amorphous gallium zinc oxide with an atomic Ga:Zn ratio of 2:1, Ga atom (bonded to 4 O; 3.85 Å from the defect) at an O vacancy holding one H (charge -1; as H on metal; the missing O was bonded to 2 Ga and 1 Zn; nearest metals Ga at 1.6 Å, Zn at 1.8 Å, Ga at 3.1 Å, Zn at 3.4 Å and Ga at 3.5 Å)
functional: HSE06 on r2SCAN geometries
remark: such values missed their lab check; a learned potential made the glass; metals trap two of the electrons
gallium-71 quadrupolar coupling C_Q: -18.0 MHz

amorphous indium gallium oxide with an atomic In:Ga ratio of 1:5, Ga atom (bonded to 5 O; 3.76 Å from the defect) at interstitial H (charge -1; as H on metal; nearest metals Ga at 1.6 Å, Ga at 2.1 Å, In at 2.9 Å, Ga at 3.0 Å and Ga at 3.0 Å)
functional: LAK on r2SCAN geometries
remark: such values missed their lab check; a learned potential made the glass; usually not the lowest form at this charge
gallium-71 quadrupolar coupling C_Q: 21.0 MHz

amorphous gallium zinc oxide with an atomic Ga:Zn ratio of 5:1, Ga atom (bonded to 4 O; 3.05 Å from the defect) at interstitial H (charge +1; as a hydroxyl; nearest metals Ga at 2.4 Å, Ga at 2.5 Å, Ga at 2.5 Å, Zn at 3.0 Å and Ga at 3.1 Å)
functional: LAK on r2SCAN geometries
remark: such values missed their lab check; a learned potential made the glass
gallium-71 quadrupolar coupling C_Q: -11.5 MHz

amorphous indium gallium oxide with an atomic In:Ga ratio of 1:2, Ga atom (bonded to 6 O; to 5 O without the defect; 2.35 Å from the defect) at interstitial H (charge -1; as a hydroxyl; nearest metals Ga at 2.3 Å, Ga at 2.5 Å, In at 2.5 Å, Ga at 2.9 Å and In at 3.0 Å)
functional: LAK on r2SCAN geometries
remark: such values missed their lab check; a learned potential made the glass; metals trap two of the electrons, and in HSE06 such forms are almost never as stable as charge +1; includes a lasting rearrangement of the glass; the sign means little, as η is near 1
gallium-71 quadrupolar coupling C_Q: 12.2 MHz

amorphous Ga2O3, Ga atom (bonded to 6 O at 1.94 to 2.19 Å), defect-free, quenched sample 6
functional: LAK on r2SCAN geometries
remark: such values missed their lab check; a learned potential made the glass
gallium-71 quadrupolar coupling C_Q: 15.9 MHz

amorphous mixed oxide of indium, gallium and zinc in the atomic proportions 1:2:1, Ga atom (bonded to 4 O; 3.90 Å from the defect) at interstitial H (charge -1; as a hydroxyl; nearest metals Ga at 2.3 Å, Ga at 2.3 Å, Zn at 2.8 Å, Zn at 3.0 Å and In at 3.0 Å)
functional: HSE06 on r2SCAN geometries
remark: such values missed their lab check; a learned potential made the glass; metals trap two of the electrons, and in HSE06 such forms are almost never as stable as charge +1; includes a lasting rearrangement of the glass
gallium-71 quadrupolar coupling C_Q: -18.5 MHz